DFT results

[DFT (PBE)] NbSeTe, ultrathin sheet, biaxially strained in plane by -2%: N(E) within ~0.2 eV of E_F = 0.981 states/eV per atom
[DFT (PBEsol)] Sn2CuAgNi4 (space group P4/mmm, tetragonal), +0.5% [100] uniaxial strain: N(E) within ~0.2 eV of E_F = 0.559 states/eV per atom, strain energy per atom = 0.001 meV atom⁻¹, applied uniaxial stress (σ > 0 for tension) = 0.027 GPa